When a Zn atom (bonded to 4 O at 1.90 to 2.01 Å) in a-InGaZnO$_{4}$ (low density, 4.75 g/cc) (defect-free quenched configuration #8) is calculated with HSE06 on r2SCAN geometries (remark: such values missed their lab check; a learned potential made the glass), the C_Q (e²qQ/h) of ⁶⁷Zn is -13.2 MHz.